Calculated properties

Task: estimate the DFT-r2SCAN result for Hf$_{3}$Cu$_{4}$Si$_{6}$ in I4/mmm.
Answer: real dielectric function ε$_{1}$(633 nm) -0.04 and dielectric loss factor ε″ at 633 nm wavelength 25

Task: estimate the r2SCAN+rVV10 result for Rb5AuP2 in P63/mmc.
Answer: E$_{form}$ -0.45 eV/atom

Q: What does DFT-r2SCAN give for La$_{4}$RuRh$_{2}$ in C2/m?
A: The average Bader charge of La is 1.13 e, the average Bader charge of Ru is -1.52 e and the average Bader charge of Rh is -1.49 e.

Q: What does DFT-r2SCAN give for Li$_{2}$BaCu$_{2}$P$_{2}$ in R$\bar{3}$m?
A: The Drude plasma energy ħΩ_p is 2.24 eV, the square root of the mean-square Fermi velocity is 4.65 ×10⁵ m/s, the bulk resistivity × electron mean free path is 47.2 ×10⁻¹⁶ Ω m², the minimum plasma frequency is 1.83 eV, the maximum plasma frequency is 2.43 eV and the electrical resistivity times electron mean free path (ρ·λ) for transport along the best axis is 40.4 ×10⁻¹⁶ Ω m².

Task: estimate the DFT-r2SCAN result for LaIr$_{4}$Zn$_{8}$ in I4/mmm.
Answer: worst-axis ρ$_{0λ}$ 20.4 ×10⁻¹⁶ Ω m²

Task: estimate the r2SCAN+rVV10 result for Y5Bi3S in P63/mcm.
Answer: volume 26.2 A^3/atom

Q: What does DFT-r2SCAN give for NbNi$_{4}$As$_{2}$ in P4$_{2}$/mnm?
A: The bare conduction-electron plasma energy E$_{p}$ is 2.53 eV, the lowest bare plasma energy over all polarisations is 2.35 eV, the position of the lowest plasmon resonance is 20.01 eV, the solar absorptance of an opaque sample is 44 %, the visible light transmission (VLT) through a 10 nm film is 25 % and the bandwidth of hyperbolic dispersion is 0.00 eV.

Task: estimate the DFT-r2SCAN result for BaPt$_{4}$B in P6/mmm.
Answer: ε$_{2}$ at 0.5 eV excluding the intraband (Drude) term 36, ε$_{2}$ at 0.75 eV excluding the intraband (Drude) term 31, ε$_{2}$ at 1 eV excluding the intraband (Drude) term 31, ε$_{2}$ at 1.25 eV excluding the intraband (Drude) term 32, ε$_{2}$ at 1.5 eV excluding the intraband (Drude) term 31 and ε$_{2}$ at 2 eV excluding the intraband (Drude) term 19

Task: estimate the DFT-r2SCAN result for ThAu$_{2}$Hg in Fm$\bar{3}$m.
Answer: optical reflectivity R at 450 nm 37 %, optical reflectivity R at 550 nm 44 %, optical reflectivity R at 633 nm 68 % and optical reflectivity R at 650 nm 71 %

Q: What does DFT-r2SCAN give for SrRhSn$_{5}$ in P4/mmm?
A: The DOS at E$_{F}$ with SOC is 0.28 per eV per atom.

Task: estimate the DFT-r2SCAN result for ordered Ba$_{0.8}$Ca$_{0.2}$TiO$_{3}$ in P4/mmm.
Answer: shortest Ti–O bond length 1.88 Å, shortest Ca–O bond length 2.70 Å and shortest Ba–O bond length 2.81 Å

Task: estimate the r2SCAN+rVV10 result for C18H26Cl2N2 in P-1.
Answer: E$_{form}$ -0.17 eV/atom